L10 PdAg by MACE-MPA-0 (machine-learned potential) => mixing energy relative to Ag and Pd in the Fm-3m structure -33.86 meV/atom